Q: What does ωB97M-V/SMD//B3LYP-D4 give for HBr(aq) + Al(OH)<sub>2</sub>(OAl(OH)<sub>2</sub>(H<sub>2</sub>O))(H<sub>2</sub>O)(aq) → AlBr(OH)<sub>2</sub>(H<sub>2</sub>O)(aq) + Al(OH)<sub>3</sub>(H<sub>2</sub>O)(aq) (1 M in pure H2O, no dissociation, no explicit solvent waters) (remark: checked against only a few measurements)?
A: The Δ<sub>r</sub>G(25 °C) is -1.1 kJ mol⁻¹ and the ΔE<sub>rxn</sub> (electronic) is 7.4 kJ mol⁻¹.

Task: estimate the PBE0-D3(BJ)/SMD//B3LYP-D4 result for the aqueous reaction H2O + Si(OH)3(OHf(OH)3) → Si(OH)4 + Hf(OH)4 (undissociated molecules at 1 mol/L in pure water, no explicit solvent) (remark: checked against only a few measurements).
Answer: Δ<sub>r</sub>G(25 °C) 15.4 kJ mol⁻¹

Task: estimate the ωB97M-V/C-PCM//B3LYP-D4 result for the aqueous reaction with reactants HF and Si(SiH<sub>3</sub>)<sub>3</sub>(OSiH<sub>3</sub>) and products SiF(SiH<sub>3</sub>)<sub>2</sub>(OSiH<sub>3</sub>) and SiH<sub>4</sub> (1 M in pure H2O, no dissociation, no explicit solvent waters) (remark: checked against only a few measurements).
Answer: Δ<sub>r</sub>G(25 °C) -133.0 kJ mol⁻¹

Task: estimate the DLPNO-CCSD(T)/CBS//B3LYP-D4 plus ωB97M-V/SMD solvation result for the aqueous reaction HF + Si(OH)3(CH2CH2SiH3) → SiH3(CH2CH3) + SiF(OH)3 (undissociated molecules at 1 mol/L in pure water, no explicit solvent) (remark: checked against only a few measurements; the continuum hydrates HF too weakly).
Answer: Δ<sub>r</sub>G(25 °C) -144.1 kJ mol⁻¹